First-principles data

Within DD-r2SCAN + one-dimensional multiphonon theory with HSE06 coupling, Si substituting for Hf in o-HfO2 (Pca21) (total magnetic moment 0 μB for q = 0 and 1 μB for q = -1, metastable configuration at q = 0) (remark: the carrier changes its orbital on the way; from an extrapolated curve; such values missed their lab check badly, and real capture can be far faster) is found to have an electron-capture cross section of the 0 charge state at 300 K, direct multiphonon process of 4.2e-15 cm². Bi_6 cluster on the clean TaC(100) surface (unreacted on the surface) was studied in RPBE (remark: the same calculation in r2SCAN+rVV10 missed its lab check), where its total energy difference, heaped or upright configuration minus flat-lying configuration equals -0.29 eV. Within CCSD(T)//ωB97X-D3(BJ), the gas-phase dissociative ionization e⁻ + AlH(NMe2)2 → AlH(NMe2) + NMe2⁺ (rearranged) + 2 e⁻ (remark: not checked against measurements) is found to have a thermodynamic threshold (T = 0 K) of 9.70 eV. A defect pair of an O interstitial and a Si vacancy in orthorhombic nickel silicide (Ni2Si) (Pnma) was studied in PBEsol (remark: not checked against measurements), where its defect formation energy relative to the lowest-energy O site at the Ni-rich limit where a native defect becomes spontaneous equals 0.00 eV, its defect formation energy relative to the lowest-energy O site at the Si-rich limit where a native defect becomes spontaneous equals 2.90 eV and its relative formation energy of O (most stable site = 0) at chemical potentials midway between the two limits equals 1.27 eV. Within ωB97M-V/SMD//B3LYP-D4, the aqueous cleavage of the Si-Si bond of SiH-Si at a corner of a ten-atom cage cut from silicon and capped with H, as on a (111) face (a cluster model of silicon) by acid hydrolysis with H3O⁺ (3 further explicit waters, etchant at 1 mol/L, direct path with no adduct) (remark: this method missed its lab check; probably too high, as the hydronium must stay beside the bond) is found to have a gas-phase ΔEel part of the activation Gibbs energy at 25 °C of 166.7 kJ/mol, a continuum solvation contribution to ΔG‡ at 25 °C of -19.2 kJ/mol, a vibrational zero-point term in the activation Gibbs energy at T = 25 °C of -8.4 kJ/mol, a thermal enthalpy contribution to ΔG‡ at 25 °C of -0.3 kJ/mol and a −TΔS contribution to ΔG‡ at 25 °C of 55.4 kJ/mol. Al-for-Ge substitution in suspended single-layer GeS with puckered (phosphorene-like) structure was studied in rev-vdW-DF2 (remark: its spin or shape changed in this method; such values missed their lab check), where its ε(+/0) − Ev equals 0.76 eV, its Ec − ε(+/0) equals 0.90 eV and its charge-state transition energy E(+1/0) on the absolute vacuum scale equals -4.40 eV. trisilylamine adsorbed on Si(100)-(2×1), with one F on each dimer atom (coverage 0.85 × 10¹⁴ cm⁻², molecular state) was studied in r2SCAN+rVV10 (remark: at best metastable, as a reacted form is lower in r2SCAN+rVV10), where its net QTAIM charge of the adsorbate equals 0.09 e and its vacuum-level change caused by the adsorbate equals -0.36 eV. Within r²SCAN, an O atom (bonded to 1 Ga and 2 Zn; 2.88 Å from the defect) at interstitial H (charge -1; as H on metal; nearest metals Zn at 1.6 Å, Zn at 1.7 Å, Zn at 3.1 Å, Zn at 3.5 Å and Ga at 3.5 Å) in amorphous Ga-Zn-O with Ga:Zn = 1:5 (remark: not checked against measurements; a learned potential made the glass; usually not the lowest form at this charge; includes a lasting rearrangement of the glass; without the cell's charged background, about 0.2 eV higher per unit of positive charge; with the core hole its sign may differ) is found to have an initial-state ΔBE(O 1s) vs. the O mean in the defect-free film of -0.40 eV and an O 1s BE shift (initial state only, same atom, defective minus pristine) of -0.38 eV. the reaction HCOOH* → HCOO* + H* on Ir(111) precovered with 2.9 PF3 per nm² (1.03 nm² cell) was studied in harmonic transition-state theory on rev-vdW-DF2 (remark: this method missed its lab check on clean surfaces' barriers), where its decadic logarithm of the forward rate coefficient in s⁻¹ at 200 °C equals 10.0, its decadic logarithm of the forward rate coefficient in s⁻¹ at 300 °C equals 10.5, its decadic logarithm of the forward rate coefficient in s⁻¹ at 400 °C equals 10.8 and its base-10 logarithm of the per-site reverse rate constant in s⁻¹ at 300 °C and unit coverages equals 5.6. Within r2SCAN on HSE06 geometries, a defect pair of Al substituting for Mg and Sc substituting for Mg in cubic magnesium oxide (MgO) (Fm-3m) (charge +1, spin 1/2, about C2v symmetry, nucleus: O with 5 Mg at 2.03 to 2.12 Å and 1 Sc at 2.20 Å, 2.2 Å from the atom with the most spin, mean of 2 alike) is found to have an oxygen-17 quadrupole coupling constant (QCC) of -0.52 MHz and a Voronoi atomic spin population ρ of 0.039 electrons. A Cl atom (bonded to Mo, and to Al of the surface; one of 4 alike) of intact adsorbed MoCl5 on bare Al(111) (coverage 0.91 per nm²) was studied in r2SCAN ΔSCF on r2SCAN+rVV10 geometries (remark: not checked against measurements; may be in another magnetic state), where its BE(Cl 2p3/2) + Φ(adsorbate-free surface) − BE(Cl 2p3/2, Cl bonded to H in HCl gas) equals -5.77 eV, its Cl 2p3/2 BE shift, initial-state part (adsorbate-free surface WF added, reference: Cl bonded to H in gas-phase HCl) equals -0.55 eV and its electronic relaxation part of the work-function-corrected chlorine 2p3/2 XPS shift vs. Cl attached to H in HCl vapour (Φ of the adsorbate-free surface added) equals -5.22 eV. Within PBEsol, carbon atoms randomly occupying ruthenium lattice sites in cubic ruthenium silicide (RuSi) (Pm-3m) (Ru-site fraction 12%, overall site fraction 6.1/100) (remark: the lattice partly rebuilt itself on relaxing) is found to have an RMS atomic displacement from lattice sites of 0.46 Å and a largest principal strain against the equal-volume perfect lattice in any cell, good to 2 points of 0.9 %. An O atom (bonded to 1 In and 3 Zn at 1.97 to 2.28 Å) in amorphous In-Ga-Zn oxide (In:Ga:Zn = 2:1:3) (defect-free, quenched sample 5) was studied in r²SCAN (remark: such values missed their lab check; a learned potential made the glass), where its C_Q (e²qQ/h) of ¹⁷O equals -1.27 MHz and its asymmetry parameter of the nuclear quadrupole interaction equals 0.13. Within RPBE on r2SCAN+rVV10 geometries, one In atom on free-standing monolayer 1H-WSe2 with two Se vacancies, one in each face and as close as they can be (remark: the same calculation in r2SCAN+rVV10 missed its lab check; the saddle is unconfirmed) is found to have an energy of the penetration transition state referenced to the adatom on the pristine sheet of 2.46 eV. Within DD-PBE0 on HSE06 geometries, Ti substituting for Ga in cubic GaP (charge 0, spin 1/2, about D2 symmetry, nucleus: Ga with 4 P at 2.36 to 2.37 Å, 3.88 Å from the atom with the most spin, mean of 4 alike) (remark: the isotropic part lacks core polarization) is found to have an isotropic hf interaction constant a of ⁶⁹Ga of 2.53 MHz and a Ga-69 dipolar hyperfine constant A_dip (A∥ = A_iso + 2A_dip) of -0.46 MHz. Within optB86b-vdW, a bilayer of H-WSeTe (Se-W-Te from the bottom) on H-WSeTe (Te-W-Se from the bottom) in AbA AcA stacking (stacking notation starts at the bottom, capitals mark anions) (remark: not checked against measurements; sensitive to the choice of valence shells) is found to have a ΔE relative to AbA BaB stacking of 79.13 meV per unit cell and an interlayer gap Δz between the interfacial atomic planes of 3.745 Å. La substituting for Nb in hexagonal niobium nitride (NbN) (P-6m2) was studied in optB86b-vdW on r2SCAN geometries (remark: not checked against measurements), where its dissolution energy of La with elemental bulk La and Nb as reference states equals 3.78 eV. Within PBEsol ΔSCF on r2SCAN+rVV10 geometries, a C atom (bonded to 2 H and 2 C; one of 2 alike) of intact adsorbed BuSH on clean NiSi(010) surface (indexed in Pnma with b as the shortest axis) (adsorbate coverage of 0.89 per nm²) (remark: not checked against measurements; the thin slab distorts; the surface is metastable, as it has a lower form; at best metastable, as a reacted form is lower; the hole is probably overscreened in this small cell) is found to have a core-level C 1s binding-energy shift (relative to C bonded to 2 H and 2 C in gaseous BuSH, the lower in binding energy of 2 such, after adding the adsorbate-free surface's work function) of -0.95 eV. P21/c ZrO2 with 6.25% of the cations replaced by In, charge-balanced by O vacancies at 1.56% site concentration (film constrained in plane to the (001) net of the polar phase, biaxially strained by +2%, own lowest-energy orientation, alloy modeled by one Zr30In2O63 SQS) was studied in HSE06 on r2SCAN+rVV10 geometries (remark: not checked against measurements), where its energy relative to the polar orthorhombic Pca2_1 film equals -96.2 meV per formula unit. Within LAK on r2SCAN geometries, an In atom (bonded to 5 O; 2.77 Å from the defect) at an O vacancy (charge +2; the missing O was bonded to 4 In; nearest metals In at 2.3 Å, In at 2.5 Å, In at 2.7 Å, In at 2.8 Å and Zn at 3.1 Å) in amorphous In-Zn oxide (In:Zn = 1:1) (remark: such values missed their lab check, which had only other elements; a learned potential made the glass; includes a lasting rearrangement of the glass) is found to have a ¹¹⁵In quadrupolar coupling constant C_Q of 256 MHz. A Zn atom (neighbours O at 1.95, 2.03 and 2.09 Å; H at 1.53 Å; nearest metal Zn at 2.96 Å; 1.53 Å from the defect) at an O vacancy with one H 4.2 Å away (charge -1; as H on metal; the missing O was bonded to 2 In and 1 Zn; the metals nearest to the vacant site are In at 1.6 Å, In at 1.8 Å, Zn at 2.2 Å, Zn at 2.6 Å and In at 3.4 Å) in amorphous InGaZnO4 of low density (5.24 g/cm³) was studied in r²SCAN (remark: not checked against measurements; a learned potential made the glass; metals trap two of the electrons, and in HSE06 such forms are almost never as stable as charge +1; without the cell's charged background, about 0.2 eV higher per unit of positive charge; with the core hole its sign may differ), where its initial-state ΔBE(Zn 1s) vs. the Zn mean in the defect-free film equals 0.53 eV and its Zn 1s BE shift (initial state only, same atom, defective minus pristine) equals 0.98 eV. Within r2SCAN on HSE06 geometries, Ca on Al's site next to Si on Al's site in α-Al2O3 (R-3c) (charge +1, spin 1/2, about C1 symmetry, nucleus: Si with 6 O at 1.80 to 1.84 Å, part of the defect, 5.28 Å from the atom with the most spin) (remark: the isotropic part lacks core polarization) is found to have an A_iso(²⁹Si) of 0.50 MHz and an anisotropic HF interaction constant b for ²⁹Si (defined by A∥ = a + 2b) of -0.14 MHz. Within PBEsol ΔSCF on r2SCAN+rVV10 geometries, a Hf atom (bonded to 4 N, and to 2 Ru of the surface) of intact adsorbed Hf(NEt2)4 on clean Ru(0001) surface (adsorbate coverage of 0.63 per nm²) (remark: its lab check passed, but had no case like this; its calibration, in a metal, may not carry over; less sure for a transition metal in a compound) is found to have an EB(Hf 4f7/2) (EF = 0, calibrated to one experimental line) of 15.04 eV. Within DLPNO-CCSD(T)/CBS//B3LYP-D4 plus ωB97M-V/SMD solvation, the aqueous-phase reaction SiH3-SiH3 + HF2⁻ (Si–Si cleavage, Si cluster model) (1 M etchant, no further explicit water, associative path) (remark: this method missed its lab check; with so few waters the separated reactants lie too high, so the etchant seems too reactive) is found to have a Gibbs free energy of association of the separated reactants into the reactant complex at 25 °C of 26.1 kJ/mol, a Gibbs free energy change at 25 °C from the separated reactants to transition state 1 (Si-F bond-forming step) of 69.9 kJ/mol, a G(adduct intermediate) − G(separated reactants) at 25 °C of 54.8 kJ/mol, a Gibbs free energy of TS2 (Si–Si cleavage and H transfer) relative to the separated reactants at 25 °C of 75.1 kJ/mol and a product-complex free energy at 25 °C, referenced to the free reactants of -87.8 kJ/mol.